Relaxed structures from a DFT study of cleavage through a sheet of Mg on Cu sites in the (100) plane of Cu (Fm-3m); 3.92 Mg per nm² or 1 per 4 primitive cells of the plane, neutral cell, cut between atomic planes 1.79 Å apart

They can include metastable forms, forms that only their symmetry keeps from distorting, and reference structures, such as a clean host or a free molecule. Many lattices were held, and may come from another functional. Learned potentials proposed many of the starting structures, and made any amorphous part.

A slab (31 Cu and 1 Mg atoms), relaxed in r2SCAN with the first 8 atoms held:
32
Lattice="5.0534 0 0 0 5.0534 0 0 0 25" pbc="T T F"
Cu 0 0 11.61
Cu 2.527 0 11.61
Cu 0 2.527 11.61
Cu 2.527 2.527 11.61
Cu 1.263 1.264 13.397
Cu 3.79 1.264 13.397
Cu 1.263 3.79 13.397
Cu 3.79 3.79 13.397
Cu 1.264 1.264 6.287
Cu 3.79 1.264 6.287
Cu 1.264 3.79 6.287
Cu 3.79 3.79 6.287
Cu 0 0 8.019
Cu 2.527 0 8.018
Cu 0 2.527 8.018
Cu 2.527 2.527 8.02
Cu 1.263 1.264 9.818
Cu 3.79 1.264 9.818
Cu 1.263 3.791 9.818
Cu 3.79 3.791 9.818
Cu 0 0 15.194
Cu 2.527 0 15.187
Cu 0 2.527 15.187
Cu 2.527 2.527 15.182
Cu 1.26 1.26 16.977
Cu 3.794 1.26 16.977
Cu 1.26 3.794 16.977
Cu 3.794 3.794 16.977
Cu 2.527 0 18.671
Cu 0 2.527 18.671
Cu 2.527 2.527 18.748
Mg 0 0 19.178

A periodic cell of the crystal with a sheet of the guest (Cu31Mg), relaxed in r2SCAN with its height free:
{"group": "P4/mmm", "cell": {"a": 5.053, "c": 14.48}, "sites": [["Cu", "1a", 0, 0, 0], ["Cu", "1c", 0.5, 0.5, 0], ["Cu", "1d", 0.5, 0.5, 0.5], ["Cu", "2e", 0, 0.5, 0.5], ["Cu", "2f", 0, 0.5, 0], ["Cu", "2g", 0, 0, 0.2487], ["Cu", "2h", 0.5, 0.5, 0.2451], ["Cu", "4i", 0, 0.5, 0.2473], ["Cu", "8r", 0.2493, 0.2493, 0.1236], ["Cu", "8r", 0.2538, 0.2538, 0.3708], ["Mg", "1b", 0, 0, 0.5]]}
